Computed values

Pb2Hg4Se3S3 (P1) | DFT-LDA | computed band gap 0.86 eV
CaLa₂Ir (R3m, #160), 2 GPa | PET-OMat-S (machine-learned potential) | volume 34.7 Å³/atom
InMoO₄F (C2/m, #12), +3% uniaxial deformation along [001] | PET-OMat-S (machine-learned potential) | volume 18.2 Å³/atom
CrNi₅ (Cmmm, #65), lattice fixed to that of WNi₅ | r2SCAN meta-GGA | density of states within about 0.2 eV of the Fermi level 1.054 states/eV per atom | spin polarisation near the Fermi level 8.22 % | largest spin moment on one atom 2.653 μB
Pd₂Ag₂Al (I4/mmm, #139), +1.5% [100]/[001] shear strain | HSE06 hybrid DFT | computed band gap 0.00 eV
ordered SrCaMgSb₀.₅As₀.₅P (Cm, #8) | r²SCAN+D3(BJ) | mean electron mass 0.35 m_e
CaLaZr₂O₆ (R32, #155) | r2SCAN meta-GGA | density 5.566 g/cm³ | mean distance to the nearest neighbour 2.166 Å | lattice constant a 5.842 Å | lattice constant c 13.85 Å | mean distance from the Zr site to its 6 nearest neighbours 2.115 Å
Hf3RuIn2 (P4/mmm) | r2SCAN meta-GGA | volume 20.1 Å³/atom
ordered Ta₁.₅Nb₀.₅CN (Pmm2, #25) | HSE06 hybrid DFT | computed band gap 0.00 eV
ordered Zn₀.₇₅Hg₀.₂₅Se₀.₅S₀.₂₅Te₀.₂₅ (Pm, #6) | DFT (PBEsol) | energy of formation -0.47 eV/atom
CdAlPSe (R3m) | PET-OMat-S (machine-learned potential) (remark: without LO-TO splitting) | top optical phonon 388 cm-1
Fe₇Ga (I4/mmm, #139) | OFR2 (remark: doubtful: it includes the strain energy of another functional's geometry) | energy of formation -0.05 eV/atom
ordered Rb₀.₅Cs₀.₅AgAuP (C2, #5) | r2SCAN meta-GGA (remark: doubtful) | mean electron mass 0.24 m_e
ordered Ti₅Al₀.₅Ga₀.₅ (C2/m, #12) | TM | density of states within about 0.4 eV of the Fermi level 1.244 states/eV per atom | energy of mixing from Ti5Al and Ti5Ga in the Cmmm structure 0.695 meV/atom
β-NiAl, -2% uniaxial deformation along [110] | EAM (force field) | lowest optical phonon at the zone centre (negative if imaginary) 317.0 cm⁻¹
TaMnIr₂ (I-4m2, #119) | r2SCAN meta-GGA (remark: not the ground state) | energy of formation -0.50 eV/atom
BaCaZnAu2 (I-4m2) | DFT (PBEsol) | energy of formation -0.55 eV/atom
FeIr₂Al₃ (P4/mmm, #123) | r2SCAN meta-GGA | lowest optical phonon at the zone centre (negative if imaginary) 101.0 cm⁻¹
Ta₃AuZn₂ (P4/mmm, #123), lattice fixed to that of Ta₃CuZn₂ | HSE06 hybrid DFT | lowest optical phonon at the zone centre (negative if imaginary) 80.35 cm⁻¹
ordered ZnSn₀.₇₅Ge₀.₂₅N₂ (P1, #1) | HSE06 hybrid DFT | highest zone-centre vibration of the computed cell 728.9 cm⁻¹ | energy of mixing from ZnGeN2 and ZnSnN2 in the Pna21 structure 9.576 meV/atom
In₆PSb₅ (C222, #21), +6.75% [100]/[010] shear strain | PET-MAD-S 1.6+D3(BJ) (machine-learned potential) | energy relative to the unstrained cell 13.30 meV/atom | shear stress 1.936 GPa
Fr₄ZnP₂ (R-3m, #166) | HSE06 hybrid DFT | volume 45.7 Å³/atom
Sc4GeSe2Te (P2/m) | DFT (PBEsol) | lowest optical phonon at the zone centre (negative if imaginary) 78.49 cm⁻¹
ZrVI6 (P-31m) | rVV10 (remark: not the ground state) | volume 37.3 Å³/atom
Cd₂Zn₄SeS₅ (P1, #1), +3% uniaxial deformation along [001] | r2SCAN meta-GGA | longest distance from S to its first shell of neighbours 2.563 Å | mean transverse strain -0.943 %
LaCuAs (P-6m2) | DFT (PBEsol) | computed band gap 0.00 eV
CaCl₄ (P-1, #2) | WC | computed smallest direct gap 2.516 eV
ordered Hg₀.₂₅Zn₀.₇₅S₀.₂₅Se₀.₇₅ (Cm, #8) | HSE06 hybrid DFT | volume 23.7 Å³/atom
MgHf₂Pt₂ (Immm, #71) | DFT (PBEsol) | lowest optical phonon at the zone centre (negative if imaginary) 70.69 cm⁻¹ | electron-phonon coupling constant λ 0.856 | electrons' mean free path at 300 K 3.890 nm
K5Li3O4 (P-43m) | DSH | computed band gap 5.04 eV
MnSe₂ (P6₃/mmc, #194) | PBEsol+DMFT (remark: not the ground state) | computed band gap 0.00 eV
AgScS₂ (P-4m2, #115) | vdW-DF | volume 26.0 Å³/atom